Simulation summary

| formula | case | theory | remark | result |
|---|---|---|---|---|
| the reaction Ir(cyclo[CCHCHCHCH])* → Ir* + cyclo[CCHCHCHCH]* on Ir(100) | - | RPBE//rev-vdW-DF2 | this method puts whole depositions too far uphill; an adsorbate's ring lies on the surface, and has nearly left its metal | reaction energy at infinite separation of the adsorbed species 0.14 eV |
| ZrF₄* dissociation to ZrF₃* + F* on the (110) face of Al-terminated D0₂₃ (ZrAl3-type) ZrAl₃ | - | RPBE//rev-vdW-DF2 | this method puts whole depositions too far uphill | reaction energy at infinite separation of the adsorbed species 0.52 eV |
| surface reaction CH₃CH(CH₃)NCH_ads → CH₃C(CH₃)NCH_ads + H_ads on NiSi(010) terminated by both Ni and Si atoms (axis convention b < a < c) | - | optB88-vdW//rev-vdW-DF2 | not checked against measurements | reaction energy at infinite separation of the adsorbed species 0.15 eV |
| bare (110) facet of GaP | etch step (*P)2(*PCl)GaCl → the surface without it + GaCl(g) (GaCl leaving; once the site has reacted with 1 Cl2), lateral cell area of 1.25 nm² | RPBE//r²SCAN+rVV10 | not checked against measurements | ΔE_rxn (to separated products) 1.81 eV; reaction energy of the product desorption step 0.55 eV |
| dissociation of adsorbed SiH₃CH₃ into adsorbed CH₃ and SiH₃ on the Si-terminated (111) surface of C54 TiSi₂ carrying 8.8 Si adatoms per nm² | simulation cell of 1.36 nm² in the surface plane | rev-vdW-DF2 | not checked against measurements | reaction energy at infinite separation of the adsorbed species -0.60 eV |
| the reaction CH3CH(CH3)OH* → CH3CH(CH3)O* + H* on Co(0001) | - | optB88-vdW//rev-vdW-DF2 | not checked against measurements | reaction energy at infinite separation of the adsorbed species -0.87 eV |
| CH₂C* → CH₂* + C* step on the Si-terminated (210) surface of HfSi (axes b < c < a) | - | rev-vdW-DF2 | not checked against measurements; the surface itself rearranges | reaction energy at infinite separation of the adsorbed species 0.56 eV |
| reaction Cu(CH3N(CH3)CH2C(CH3)O)(dmap)* → Cu(dmap)* + CH3N(CH3)CH2C(CH3)O* on Al/Cu-terminated η2-CuAl(001) (axes b < c < a) | dmap: 1-dimethylamino-2-propoxide | rev-vdW-DF2 | this method puts whole depositions too far uphill | reaction energy at infinite separation of the adsorbed species -1.11 eV |